Calculations on Nb₅WC₃N₃ (P3m1) with PBEsol yield an electron-phonon resistivity at 300 K of 23.4 μΩ cm.
Calculations on platinum zinc silicide (PtZn₂Si) (P6₃/mmc) with r2SCAN yield an electron-phonon resistivity at 300 K of 19.8 μΩ cm.